TiTa$_{2}$Fe$_{3}$ [P4/mmm], Va$_\text{Ti}$[0], calculated in a cell of 24 atoms by r²SCAN (remark: doubtful) -> average DOS within approximately ±0.4 eV of the Fermi level 0.813 states/eV per atom, spin polarization near the Fermi level 15.61 %, total magnetic moment per cell 13.56 Bohr magnetons, highest spin moment of any atom 2.095 Bohr magnetons
MgBe$_{2}$Te$_{3}$ [Cc] by PET-OMat-S+D3(BJ) (machine-learned potential) -> G$_{H}$ 25.05 GPa, Young's modulus (Voigt–Reuss–Hill average) 64.51 GPa, Hill-averaged Poisson ratio 0.288, longitudinal sound speed in the polycrystalline material 4.235 km s⁻¹, speed of sound (shear waves, polycrystal) 2.312 km s⁻¹, elastic Debye temperature θ$_{D}$ 262.2 K
Pt$_{6}$AlIn [Fm$\bar{3}$m] by r²SCAN -> bulk modulus 233 GPa
CdZn3S2Te2 [P3m1], As substituting for Te (site 1 of 2), 1 in 8 by HSE06 (remark: doubtful: it includes the strain energy of another functional's geometry) -> substitution energy 1.35 eV